DFT results

tetragonal AgHg2InS4 (space group I-42m), +3% uniaxial strain along [001] | DFT (LDA) | volume per atom: 24.1 Å3/atom
PbGeTe4 (space group I422) | MACE-MPA-0 (machine-learned potential) | volume per atom: 31.2 Å3/atom
trigonal Ti3S2Te4 (space group P3m1) | r2SCAN+rVV10 | volume per atom: 24.8 Å3/atom
rhombohedral YAgOSe (space group R-3m) | DFT-PBEsol | volume per atom: 18.1 Å3/atom